{"formula": "Tl3NSe2S", "sg": "Cm", "xc": "r2SCAN meta-GGA", "remark": "doubtful: it includes the strain energy of another functional's geometry", "energy of mixing ΔE_mix (reference states: Tl3NSe3 and Tl3NS3, both in space group R3m) [meV atom⁻¹]": -0.784}